Calculated properties

- near-interface iron interstitial in SiO2/Si(001) model 2, 1.5 Å deep in the Si from interface 1, bonds to 4 O at charge +2 vs. 6 Si at charge -2: DFT-r2SCAN (remark: one site in one model; one charge is only metastable; includes a wider rearrangement of the stack; its rebonding leaves an atom further out short of a bond; the defect moves or rebonds away from this site) Et − Ev (-1/-2), Si 1.34 eV
- H_i near the interfaces of the HfO2/SiO2/Si(110) stack, upper (110) Si/SiO2 face, interface 1, 3.4 Å into Si, bonded to 2 Si (charge +1) or 1 Si (charge -1): TASK (remark: one site in one model; a metastable level in HSE06; the same calculation in HSE06 missed its lab check) Et − Ev (+1/0), Si 0.66 eV